Simulation summary

Au6Ba2GeSi in C2/m
functional: r2SCAN
mean Bader basin volume (Ba): 27.2 Å³
mean Bader basin volume (Au): 26.2 Å³
mean Bader basin volume (Ge): 17.3 Å³
mean Bader basin volume (Si): 10.5 Å³

CdBi2Se4 in C2/m
functional: r²SCAN+rVV10
mean Bader basin volume (Bi): 24.5 Å³
mean Bader basin volume (Cd): 18.0 Å³
mean Bader basin volume (Se): 31.3 Å³